Calculated properties

B3LYP-D4/C-PCM predicts that the second transition state in the aqueous cleavage of the Ge-Si bond of Ge(OH)F2-SiH3 (a cluster model of SiGe) by HF2⁻ (3 further explicit waters, etchant at 1 mol/L, associative path; at this point: Ge-F forms and H transfer) has an internuclear distance of the scissile Ge–Si bond to the leaving group of 2.391 Å, an imaginary frequency magnitude of 86 cm^-1, an incipient Ge–F bond length of 2.234 Å and a ∠(incoming group···central atom–leaving group) of 78 degrees.
B3LYP-D4/C-PCM gives the first TS of Ge-Si cleavage (SiGe cluster model GeH2(SiH3)-SiH3, etching species F⁻, aqueous) (2 further explicit waters, etchant at 1 mol/L, direct path with no adduct; at this point: Ge-F forms, Ge-O forms and Ge-Si breaks) an internuclear distance of the scissile Ge–Si bond to the leaving group of 4.007 Å and an imaginary frequency magnitude of 73 cm^-1.
B3LYP-D4/C-PCM gives the first intermediate in the aqueous cleavage of the Ge-Si bond of Ge(OH)2-Si on an edge of a ten-atom cage cut from silicon and capped with H, as on a (100) face, with Si elsewhere (a cluster model of SiGe) by OH⁻ (3 further explicit waters, etchant at 1 mol/L, associative path; at this point: adduct) an internuclear distance of the scissile Ge–Si bond to the leaving group of 2.411 Å.
B3LYP-D4/C-PCM gives the fourth transition state in the aqueous cleavage of the Ge-Si bond of GeH2F-SiH3 (a cluster model of SiGe) by OH⁻ (3 further explicit waters, etchant at 1 mol/L, associative path; at this point: H transfer) an internuclear distance of the scissile Ge–Si bond to the leaving group of 4.360 Å and an imaginary frequency magnitude of 1043 cm^-1.
B3LYP-D4/C-PCM gives the first intermediate in the aqueous oxidation of the Ge-Si bond of Ge(SiH3)2(OH)-SiH3 (a cluster model of SiGe) by H2O2 with HCl (3 further explicit waters, etchant at 1 mol/L, its parts already together, multistep oxidation; at this point: with the bond whole) an internuclear distance of the scissile Ge–Si bond to the leaving group of 2.395 Å.
B3LYP-D4/C-PCM predicts that the first transition state in the aqueous cleavage of the Ge-Si bond of Ge(SiH3)3-SiH3 (a cluster model of SiGe) by water (helped by NH3) (3 further explicit waters, etchant at 1 mol/L, direct path with no adduct; at this point: Ge-O forms and Ge-Si breaks) has an internuclear distance of the scissile Ge–Si bond to the leaving group of 2.830 Å, an imaginary frequency magnitude of 90 cm^-1, an incipient Ge–O bond length of 1.943 Å and a ∠(incoming group···central atom–leaving group) of 82 degrees.
B3LYP-D4/C-PCM predicts that the fifth transition state in the aqueous oxidation of the Ge-Si bond of Ge(OH)F2-SiH3 (a cluster model of SiGe) by H2O2 (3 further explicit waters, etchant at 1 mol/L, multistep oxidation; at this point: Ge-O forms, O-O breaks and 3 H transfers) has an internuclear distance of the scissile Ge–Si bond to the leaving group of 4.495 Å, an imaginary frequency magnitude of 464 cm^-1, an incipient Ge–O bond length of 2.155 Å and a ∠(incoming group···central atom–leaving group) of 77 degrees.
B3LYP-D4/C-PCM gives the first transition state in the aqueous oxidation of the Ge-Si bond of GeH2F-SiH3 (a cluster model of SiGe) by peracetic acid (3 further explicit waters, etchant at 1 mol/L, multistep oxidation; at this point: Si-O forms) an internuclear distance of the scissile Ge–Si bond to the leaving group of 2.403 Å and an imaginary frequency magnitude of 81 cm^-1.
B3LYP-D4/C-PCM predicts that the second transition state in the aqueous cleavage of the Ge-Si bond of GeH2(OH)-SiH3 (a cluster model of SiGe) by water (helped by H3PO4) (3 further explicit waters, etchant at 1 mol/L, direct path with no adduct; at this point: 3 H transfers) has an internuclear distance of the scissile Ge–Si bond to the leaving group of 6.221 Å and an imaginary frequency magnitude of 653 cm^-1.
B3LYP-D4/C-PCM gives the fourth intermediate in the aqueous oxidation of the Ge-Si bond of Ge(SiH3)2(OH)-SiH3 (a cluster model of SiGe) by H2O2 with F⁻ (3 further explicit waters, etchant at 1 mol/L, its parts already together, multistep oxidation; at this point: with the bond broken and nothing in its place) an internuclear distance of the scissile Ge–Si bond to the leaving group of 4.148 Å.
B3LYP-D4/C-PCM gives the TS2 structure for aqueous-phase Ge–Si scission of GeH(SiH3)F-SiH3 (a molecular model of SiGe) by the OH⁻ anion (3 further explicit waters, etchant at 1 mol/L, associative path; at this point: Ge-Si breaks) an internuclear distance of the scissile Ge–Si bond to the leaving group of 3.159 Å and an imaginary frequency magnitude of 130 cm^-1.
B3LYP-D4/C-PCM predicts that the earliest intermediate in the cleavage of the Ge-Si bond joining GeH(OH)2 to SiH3 (a SiGe cluster model) by aqueous HF2⁻ accompanied by NH4⁺ (3 further explicit waters, etchant at 1 mol/L, its parts already together, associative path; at this point: adduct) has an internuclear distance of the scissile Ge–Si bond to the leaving group of 2.395 Å, an internuclear separation R(Ge–F) of the new bond of 2.005 Å and an angle between the newly formed bond and the leaving-group bond of 91 degrees.
B3LYP-D4/C-PCM predicts that the fourth transition state in the aqueous oxidation of the Ge-Si bond of Ge(OH)3-SiH3 (a cluster model of SiGe) by peracetic acid with HF (3 further explicit waters, etchant at 1 mol/L, its parts already together, multistep oxidation; at this point: Ge-Si breaks) has an internuclear distance of the scissile Ge–Si bond to the leaving group of 2.583 Å and an imaginary frequency magnitude of 200 cm^-1.
B3LYP-D4/C-PCM gives the intermediate of HF/H3O⁺-mediated Ge-Si bond scission in GeH2(SiH3)-SiH3, a cluster model of SiGe, in aqueous solution (3 further explicit waters, etchant at 1 mol/L, its parts already together, dissociative path; at this point: with the bond broken and nothing in its place) an internuclear distance of the scissile Ge–Si bond to the leaving group of 3.037 Å.
B3LYP-D4/C-PCM predicts that the initial intermediate of water attack, assisted by H3PO4, on the Ge-Si bond in GeH(SiH3)(OH)-SiH3, a cluster model for SiGe, in aqueous solution (3 further explicit waters, etchant at 1 mol/L, direct path with no adduct; at this point: with the bond broken and a new group on the center) has an internuclear distance of the scissile Ge–Si bond to the leaving group of 4.078 Å.